- amorphous Si68Zn32 oxide: r²SCAN (remark: a learned potential made the glass) DC dielectric constant 5.62
- 73SiO<sub>2</sub>-22GeO<sub>2</sub>-5ZnO glass (mol%): r2SCAN with HSE06's shift (remark: a learned potential made the glass) calculated Tauc band gap 5.92 eV, index of refraction at 633 nm 1.530